DFT results

amorphous InGaZnO4, O atom (bonded to 2 In and 2 Ga; 3.98 Å from the defect) at interstitial H (charge -1; as a hydroxyl; nearest metals Ga at 2.4 Å, Zn at 2.6 Å, In at 2.8 Å, Ga at 3.1 Å and Zn at 3.3 Å) by r²SCAN (remark: not checked against measurements; a learned potential made the glass; metals trap two of the electrons, and in HSE06 such forms are almost never as stable as charge +1; includes a lasting rearrangement of the glass; without the cell's charged background, about 0.2 eV higher per unit of positive charge; with the core hole its sign may differ) -> O 1s BE shift (initial state only) vs. mean O BE of the defect-free film 0.24 eV, ΔEB(O 1s, initial state) with respect to the same site in the defect-free cell -0.36 eV
amorphous In2O3, O atom (bonded to 4 In; 3.92 Å from the defect) at interstitial H (charge +1; as a hydroxyl; nearest metals In at 2.5 Å, In at 2.6 Å, In at 2.9 Å, In at 3.1 Å and In at 3.3 Å) by r²SCAN (remark: not checked against measurements; a learned potential made the glass; the structure isn't a minimum in HSE06; without the cell's charged background, about 0.2 eV higher per unit of positive charge; with the core hole its sign may differ) -> O 1s BE shift (initial state only) vs. mean O BE of the defect-free film -0.13 eV, ΔEB(O 1s, initial state) with respect to the same site in the defect-free cell 0.02 eV
amorphous indium gallium zinc oxide with an atomic ratio of In:Ga:Zn = 1:1:4, O atom (bonded to 3 In and 1 Zn; 2.74 Å from the defect) at an O vacancy holding one H (charge -1; as H on metal; the missing O was bonded to 1 In and 3 Zn; nearest metals Zn at 1.6 Å, Zn at 1.8 Å, In at 2.0 Å, Zn at 2.1 Å and Zn at 3.5 Å) by r²SCAN (remark: not checked against measurements; a learned potential made the glass; it may ionize in a larger cell; metals trap two of the electrons, and in HSE06 such forms are almost never as stable as charge +1; without the cell's charged background, about 0.2 eV higher per unit of positive charge; with the core hole its sign may differ) -> O 1s BE shift (initial state only) vs. mean O BE of the defect-free film 0.03 eV, ΔEB(O 1s, initial state) with respect to the same site in the defect-free cell 0.01 eV
amorphous In-Ga oxide (In:Ga = 3:1), O atom (bonded to 3 In; to 3 In and 1 Ga without the defect; 3.00 Å from the defect) at interstitial H (charge -1; as a hydroxyl; nearest metals In at 2.6 Å, In at 2.6 Å, In at 2.6 Å, In at 2.8 Å and In at 3.1 Å) by r²SCAN (remark: not checked against measurements; a learned potential made the glass; it may ionize in a larger cell; metals trap two of the electrons, and in HSE06 such forms are almost never as stable as charge +1; includes a lasting rearrangement of the glass; without the cell's charged background, about 0.2 eV higher per unit of positive charge; with the core hole its sign may differ) -> O 1s BE shift (initial state only) vs. mean O BE of the defect-free film -0.32 eV, ΔEB(O 1s, initial state) with respect to the same site in the defect-free cell -0.37 eV